Computed values

Al2SiO5 (C2/c) by r2SCAN => G-modulus 156 GPa, Young's modulus 390 GPa [experimental value: Al2SiO5 (sillimanite, Pnma): shear modulus = 91.5 GPa (298 K, Voigt-Reuss-Hill average), Young's modulus = 235.9 GPa]